Simulation summary

Ni$_{6}$RhPt intermetallic [#123] by r2SCAN -> cell volume per atom 11.7 Å3/atom
MnPt$_{8}$Zn$_{2}$ intermetallic [#12] by r2SCAN -> cell volume per atom 14.9 Å3/atom
PdRhTeO6 [P-31c] by r2SCAN -> cell volume per atom 11.3 Å3/atom
La$_{3}$Mg$_{7}$In$_{2}$ intermetallic [#166] by r2SCAN -> cell volume per atom 27.2 Å3/atom
cesium silver americium bromide (Cs$_{2}$AgAmBr$_{6}$) [#225] by r2SCAN+rVV10 -> cell volume per atom 35.7 Å3/atom
cesium sodium magnesium antimonide (CsNaMg$_{2}$Sb$_{2}$) [#99] by r2SCAN+rVV10 -> cell volume per atom 33.9 Å3/atom
ordered Mg$_{3}$In$_{0.8}$Al$_{0.2}$ [#123] by r2SCAN -> cell volume per atom 21.9 Å3/atom
Ni₃ZnB [Pmma] by r2SCAN -> cell volume per atom 9.9 Å3/atom